We ran DFT (r2SCAN) on SnPd6Mg5 (Cmmm) and found that its bulk resistivity times mean free path along the axis where the product is largest is 12.6 ×10⁻¹⁶ Ω m².

We ran DFT (r2SCAN) on Zr3La5N8 (R-3m) and found that its bulk resistivity times mean free path along the axis where the product is largest is 18.3 ×10⁻¹⁶ Ω m².